Simulation summary

[DFT-LDA] ZrTi2Ir2RhIn3 [Amm2] (remark: doubtful: it includes the strain energy of another functional's geometry): ΔH_mix relative to Zr3Ir2RhIn3 (P-62m) and Ti3Ir2RhIn3 (P-62m) = 12.58 meV per atom